DFT results

Mg6In5Bi in Cmmm / r²SCAN / interband ε2 (0.5 eV) 88 / interband ε2 (0.75 eV) 64 / interband ε2 (1 eV) 40 / interband ε2 (1.25 eV) 22 / interband ε2 (1.5 eV) 18 / interband ε2 (2 eV) 19
Ac4AuS7 in C2/m / r2SCAN+rVV10 / interband ε2 (3 eV) 2.3 / interband ε2 (5 eV) 6.6
Ca2Pt7CuP3 in I-4m2 / r²SCAN / interband ε2 (0.5 eV) 52 / interband ε2 (0.75 eV) 49 / interband ε2 (1 eV) 49 / interband ε2 (1.25 eV) 39 / interband ε2 (1.5 eV) 27 / interband ε2 (2 eV) 20
TiIrCuGa in F-43m / r²SCAN / interband ε2 (0.5 eV) 25 / interband ε2 (0.75 eV) 11 / interband ε2 (1 eV) 8.8 / interband ε2 (1.25 eV) 6.8 / interband ε2 (1.5 eV) 12 / interband ε2 (2 eV) 26
Sc2MgFeC in P4/mmm / r²SCAN / interband ε2 (3 eV) 11 / interband ε2 (5 eV) 6.1
YNiIr2B in P4/mmm / r²SCAN / interband ε2 (0.5 eV) 26 / interband ε2 (0.75 eV) 36 / interband ε2 (1 eV) 24 / interband ε2 (1.25 eV) 23 / interband ε2 (1.5 eV) 23 / interband ε2 (2 eV) 24
La4Ni2Pd5 in P2/m / r²SCAN / interband ε2 (3 eV) 14 / interband ε2 (5 eV) 8.0
ZrMnGe2 in P4/nmm / r²SCAN / interband ε2 (3 eV) 17 / interband ε2 (5 eV) 12
KThCu2P2 in P-3m1 / r²SCAN / interband ε2 (0.5 eV) 0.00 / interband ε2 (0.75 eV) 0.41 / interband ε2 (1 eV) 4.5 / interband ε2 (1.25 eV) 5.4 / interband ε2 (1.5 eV) 11 / interband ε2 (2 eV) 8.1
LuMgAu2 in Fm-3m / r²SCAN / interband ε2 (0.5 eV) 95 / interband ε2 (0.75 eV) 42 / interband ε2 (1 eV) 14 / interband ε2 (1.25 eV) 6.9 / interband ε2 (1.5 eV) 4.8 / interband ε2 (2 eV) 3.8
Ba2Au4Ge5 in Fmmm / r²SCAN / interband ε2 (0.5 eV) 98 / interband ε2 (0.75 eV) 59 / interband ε2 (1 eV) 39 / interband ε2 (1.25 eV) 27 / interband ε2 (1.5 eV) 23 / interband ε2 (2 eV) 16
TmNiGe in Pnma / r²SCAN / interband ε2 (0.5 eV) 39 / interband ε2 (0.75 eV) 18 / interband ε2 (1 eV) 13 / interband ε2 (1.25 eV) 16 / interband ε2 (1.5 eV) 17 / interband ε2 (2 eV) 16